Simulation summary

gaseous NiCl2(AsH3) by PBE0-D3(BJ) => energy of the broken-symmetry singlet relative to the triplet 36.0 kJ/mol